RPBE//rev-vdW-DF2 gives the reaction Ru(cod)(CO)3* + O* → Ru(cyclo[CCH2CH2CHCHCH2CH2CH])(CO)3* + OH* on Ru(0001) (cod: 1,5-cyclooctadiene) (remark: this method puts whole depositions too far uphill; a ligand is bound by another atom than usual) a reaction energy (each species adsorbed separately) of 0.80 eV.